DFT results

At the DFT-PBE level, Sb2RuFeO6 [Pmm2] (remark: doubtful) shows a density of states N(E) averaged over approximately E_F ± 0.2 eV of 0.399 states/eV per atom, a spin polarization near E_F of -32.45 % and a maximum local spin moment of 3.478 μ_B.
According to DFT (LDA), AgBSi [P63/mmc] has a density of states N(E) averaged over approximately E_F ± 0.2 eV of 0.150 states/eV per atom.
According to DFT-r2SCAN, W2Nb2CN3 [Cmmm] has a density of states N(E) averaged over approximately E_F ± 0.2 eV of 0.502 states/eV per atom.
According to DFT-PBE, CsCl-type AgMg has a density of states N(E) averaged over approximately E_F ± 0.2 eV of 0.288 states/eV per atom, an average band velocity magnitude at E_F of 12.62 10⁵ m/s, a G_Hill of 28.70 GPa, a Hill-averaged Young's modulus of 74.96 GPa, a c11 of 81.31 GPa and a c12 of 55.89 GPa. Experimentally, it has a C11 of 87.2 GPa (beta', single crystal, 77 K) and a C12 of 59.3 GPa (beta', single crystal, 77 K).
According to DFT-PBEsol, L12 NiFe3 has a density of states N(E) averaged over approximately E_F ± 0.2 eV of 1.416 states/eV per atom, an average band velocity magnitude at E_F of 2.594 10⁵ m/s, a spin polarization near E_F of 16.14 % and a maximum local spin moment of 1.814 μ_B.
According to WC+SOC, FeB-type YPt [Pnma] (+2.4% uniaxial strain along [001]) has a density of states N(E) averaged over approximately E_F ± 0.2 eV of 0.616 states/eV per atom.
At the DFT-r2SCAN level, CrB-type AlZr shows a density of states N(E) averaged over approximately E_F ± 0.2 eV of 0.596 states/eV per atom, an average band velocity magnitude at E_F of 4.541 10⁵ m/s and a m.p. of 1696 K.
According to DFT-PBE, fcc Tl has a density of states N(E) averaged over approximately E_F ± 0.2 eV of 0.666 states/eV per atom and an average band velocity magnitude at E_F of 10.06 10⁵ m/s.
At the DFT-r2SCAN level, AlAgCo [P3m1] (+1.6% biaxial strain in the (0001) plane) shows a density of states N(E) averaged over approximately E_F ± 0.2 eV of 0.408 states/eV per atom, an average band velocity magnitude at E_F of 4.993 10⁵ m/s, a spin polarization near E_F of -10.64 %, a maximum local spin moment of 1.669 μ_B, a strain-induced change in total energy of 5.941 meV per atom and a mean biaxial stress (tension positive) of 3.898 GPa.
According to PBE+D3(BJ), PtLiSb3 [I4mm] (on the lattice of PtZnSb3) (remark: doubtful) has a density of states N(E) averaged over approximately E_F ± 0.2 eV of 0.523 states/eV per atom.
According to SCAN, CoNiZnSn [P4mm] has a density of states N(E) averaged over approximately E_F ± 0.2 eV of 0.454 states/eV per atom, a spin polarization near E_F of -17.97 % and a maximum local spin moment of 1.309 μ_B.
According to DFT-PBEsol, Sn2Cu3Ag3 [Pmm2] (-0.5% biaxial strain in the (001) plane) has a density of states N(E) averaged over approximately E_F ± 0.2 eV of 0.270 states/eV per atom, a strain-induced change in total energy of 0.404 meV per atom and a mean biaxial stress (tension positive) of -0.537 GPa.
According to DFT-PBEsol, a sheet of ReMoS4 (on the lattice of ReMoSe4) has a density of states N(E) averaged over approximately E_F ± 0.2 eV of 0.514 states/eV per atom, a spin polarization near E_F of 4.12 % and a maximum local spin moment of 0.168 μ_B.
At the DFT-PBEsol level, Sn4SiGe5 [R3m] shows a density of states N(E) averaged over approximately E_F ± 0.2 eV of 0.111 states/eV per atom.
At the DFT-PBEsol level, Ge2SbGaTe5 [P3m1] (at 2 GPa) shows a density of states N(E) averaged over approximately E_F ± 0.2 eV of 0.281 states/eV per atom.
According to DFT-PBEsol, ZrCrN2 [P-6m2] (on the lattice of ZrWN2) has a density of states N(E) averaged over approximately E_F ± 0.2 eV of 0.553 states/eV per atom, an average band velocity magnitude at E_F of 3.651 10⁵ m/s, a spin polarization near E_F of 26.46 % and a maximum local spin moment of 2.639 μ_B.